DFT results

Task: estimate the PET-OMAD-S (machine-learned potential) result for Pt2CdGa [P4/mmm].
Answer: elastic constant C44 49.23 GPa, Poisson's ratio (Hill average) 0.375, longitudinal speed of sound in a polycrystal 3.810 km/s, transverse speed of sound in a polycrystal 1.705 km/s and elastic Debye temperature 229.2 K